[revTPSS] Y2TiIrSi2 (P-4m2), on the lattice of Y2TiCoSi2: density of states within about 0.2 eV of the Fermi level = 1.111 states/eV per atom